Compound & Symmetry & System & Functional & Remark & Result \\
\hline
cubic scandium trialuminide & Pm-3m & 1/6[11-2](111) slip, between atomic planes 2.34 Å apart, under 2% tensile biaxial strain in the plane & r²SCAN & not checked against measurements & unstable stacking fault energy (relaxed only along the normal) 624 mJ/m²; fraction of the slip at the energy's maximum (relaxed only along the normal) 0.76; greatest restoring stress (relaxed only along the normal) 7.59 GPa; fault energy after the whole slip (relaxed only along the normal) 581 mJ/m² \\
single-layer MoS2 with an amorphous HfO2 overlayer & - & Hf atom (bonded to 7 O at 2.01 to 2.28 Å and 1 H at 2.27 Å; bonded to the added H; 5.7 Å into the amorphous HfO2 from the interface) at interstitial H (charge +1; 3.7 Å into the amorphous HfO2 from the interface) in a stack & HSE06 ΔSCF on HSE06+D3(BJ) geometries & atoms' shifts narrowly missed their lab check; one small model of the interface; the frozen core made Hf's shifts 21% too large in test molecules & core-level Hf 4f binding-energy shift (relative to the mean line inside the amorphous HfO2 without the defect) 0.41 eV \\
transition state in the aqueous cleavage of the Ge-H bond of Ge(GeH3)2(SiH3)-H (a cluster model of SiGe) by F⁻ & - & 3 further explicit waters, etchant at 1 mol/L, direct path with no adduct; at this point: Ge-F forms, Ge-H breaks and H transfer & ωB97M-V/SMD//B3LYP-D4 & - & Ge-H Wiberg bond order (bond to the leaving group) 0.18; intrinsic atomic orbital charge on the central Ge 0.38 e; intrinsic atomic orbital charge on the leaving H -0.25 e; Ge-F Wiberg bond order (forming bond) 0.46 \\
amorphous indium zinc oxide (1:2 In:Zn) with one O replaced by F & - & at an O site originally bonded to Zn at 1.95 Å, Zn at 2.03 Å, In at 2.12 Å, In at 2.51 Å & r²SCAN & a learned potential made the glass; not checked against measurements; one site in one model & reaction energy of filling the O vacancy (negative if favourable) (from ½F2, charge 0 when empty and +1 when filled, Fermi level at the conduction band minimum) -4.99 eV; reaction energy of filling the O vacancy (negative if favourable) (from ½F2, charge +2 when empty and +1 when filled, Fermi level at the conduction band minimum) -4.16 eV \\
monoclinic IGZO & P2/m & manganese substitutional on gallium, with its cations ordered, in its lowest form at each charge & HSE06 & the supercell may bias an open shell's anisotropy; not checked against measurements & change in formation energy at a hydrostatic volume change of -1.5% (charge 0) 4 meV; change in formation energy at a hydrostatic volume change of +1.5% (charge 0) -5 meV; change in formation energy at -2% biaxial strain in the (001) plane (charge 0) 172 meV; change in formation energy at +2% biaxial strain in the (001) plane (charge 0) -144 meV; change in formation energy at -1% strain under uniaxial stress along [100] (charge 0) 20 meV; change in formation energy at +1% strain under uniaxial stress along [100] (charge 0) -22 meV \\
MgF2(110) & - & reaction Mg* + DME(g) → Mg(DME)* (DME = 1,2-dimethoxyethane) at a top Mg atom (originally bonded to 5 F), 1.58 nm² cell & HSE06-D3(BJ)//r2SCAN+rVV10 & not checked against measurements & reaction energy of the ligand's uptake -1.98 eV \\
hydroxylated (-111) surface of monoclinic HfO2 with 2.3 terminal and 2.3 bridging OH groups per nm² & - & C atom (bonded to 3 H and C; 1.6 Å above the adsorbate-free surface's top heavy atom) of intact adsorbed ZnEt2, coverage 0.76 per nm² & r2SCAN ΔSCF on r2SCAN+rVV10 geometries & its lab check passed, but had no case like this & core-level C 1s binding energy (from the vacuum level of the adsorbate-free surface, calibrated to one measured line) 289.48 eV \\
aqueous-phase reaction between HF and Si(OH)(GeH3)3 forming SiF(OH)(GeH3)2 and GeH4 & - & undissociated molecules at 1 mol/L in pure water, no explicit solvent & PBE0-D3(BJ)/SMD//B3LYP-D4 & checked against only a few measurements; the continuum hydrates HF too weakly & Gibbs energy of reaction at 25 °C -99.8 kJ/mol \\
amorphous 4:1:1 indium-gallium-zinc oxide & - & O atom (neighbours Zn at 1.94 Å (which has 5 O), In at 2.10 Å (6 O), In at 2.19 Å (6 O), In at 2.27 Å (6 O)), defect-free, quenched sample 4, 1 eV broadening, energy scale calibrated to ZnO's measured peak & r2SCAN with a full core hole & such values missed their lab check; a learned potential made the glass & onset of the O K-edge absorption (where the cross-section reaches 0.25 Mb) 531.95 eV; centroid of the O K-edge absorption (over 528 to 548 eV) 538.42 eV; peak energy of the O K-edge absorption (1st of 2 peaks) 533.9 eV; peak energy of the O K-edge absorption (2nd of 2 peaks) 538.5 eV \\
tetragonal titanium aluminide & P4/mmm & interstitial nitrogen (N_i) diffusion, in the fastest direction, within the (001) plane, under 1 bar each of NH3 and H2, as if the solution stayed dilute and no compound formed & RPBE + harmonic transition-state theory on rescaled r2SCAN geometries and vibrations & not checked against measurements; run without spin, though r2SCAN would give the crystal moments; reaching this path from the most stable site may cost more; beyond the dilute limit, so only a formal value & log10 of the permeability in atoms/(m s) (100 °C) 12.6; log10 of the permeability in atoms/(m s) (400 °C) 17.5; log10 of the permeability in atoms/(m s) (800 °C) 20.0 \\
AlMe2(OiPr) adsorbed on dried amorphous SiO2, with strained, exposed Si and 1.4 free OH per nm² & - & coverage 0.69 per nm², reacted: its Al on 1 O, its O on 1 Si, inserted into a surface bond, and in the surface 1 Si-O bond opened & r2SCAN+rVV10 & this method missed its lab check; one small patch, and a learned potential made the glass; counts from the monomer, though the vapour can be largely dimers; the surface is metastable, as it has a lower form; other products may be lower & reactive adsorption energy from the gas (negative if exothermic) -3.65 eV \\
tetragonal CaRh2Ge2 & I4/mmm & r2SCAN structure & PBEsol & - & product ρλ of resistivity and mean free path (constant mean free path, along a) 21.1 ×10⁻¹⁶ Ω m²; product ρλ of resistivity and mean free path (constant mean free path, along c) 13.9 ×10⁻¹⁶ Ω m²; product ρλ of resistivity and mean free path (constant mean free path, from the conductivity's mean over directions) 18.0 ×10⁻¹⁶ Ω m² \\
bare bixbyite In2O3(111) & - & ligand transfer O* + CCl4 → O-CCl3* + Cl*, which hands Cl to a top In atom (originally bonded to 5 O), 1.78 nm² cell & rev-vdW-DF2//r2SCAN+rVV10 & not checked against measurements; a lower path may exist; the ligand ends on another atom & activation barrier (from the adsorbed state) 0.55 eV; transition-state energy (relative to the separated reactants) -0.11 eV; reverse barrier 2.49 eV; overall barrier (largest rise from any state to a later one) 0.55 eV \\
HfZrO4 & Pc & Si on Hf's site next to interstitial H, polar orthorhombic phase, Hf and Zr in alternate (001) planes, charge +1 & r²SCAN & such values missed their lab check & initial-state O 1s binding-energy shift from the perfect crystal (one atom 3.0 Å from the defect's centre) 0.23 eV; initial-state O 1s binding-energy shift from the perfect crystal (one atom 3.1 Å from the defect's centre) 0.24 eV; initial-state O 1s binding-energy shift from the perfect crystal (one atom 3.7 Å from the defect's centre) 0.12 eV; initial-state O 1s binding-energy shift from the perfect crystal (one atom 3.8 Å from the defect's centre) 0.25 eV; initial-state O 1s binding-energy shift from the perfect crystal (one atom 3.9 Å from the defect's centre) 0.38 eV; initial-state O 1s binding-energy shift from the perfect crystal (one atom 5.1 Å from the defect's centre) 0.29 eV \\
the reactant complex of the gas-phase ligand exchange Ir(EtCp)(chd) + Al(CH3)3 → Ir(CH3)(chd) + Al(EtCp)(CH3)2 & - & singlet; chd: 1,3-cyclohexadiene & PW6B95-D3(BJ)//ωB97X-D3(BJ) & not checked against measurements & enthalpy at 298 K relative to the separated reactants -34.2 kJ/mol \\
amorphous SiC:H dielectric whose H atomic fraction is 42% (represented by Si40C44H60) & - & one NH3 molecule, at one cell's bottleneck, in a ring of 9 Si and 9 C atoms, centred 1.63 Å from the nearest atom of the undisturbed glass, closest contact H to H 1.81 Å, at the transition state & r2SCAN+rVV10 & the glass is a bond-switching model & harmonic wavenumber of the guest with the glass held still (highest mode) 3560 cm-1; harmonic wavenumber of the guest with the glass held still (2nd highest mode) 3500 cm-1; harmonic wavenumber of the guest with the glass held still (3rd highest mode) 3400 cm-1; harmonic wavenumber of the guest with the glass held still (4th highest mode) 1640 cm-1; harmonic wavenumber of the guest with the glass held still (5th highest mode) 1610 cm-1; harmonic wavenumber of the guest with the glass held still (6th highest mode) 1290 cm-1 \\